compound, symmetry, functional, remark, formation energy from the elements [eV per atom]
Hf2InC, R3m, r2SCAN-L, doubtful: it includes the strain energy of another functional's geometry, -0.8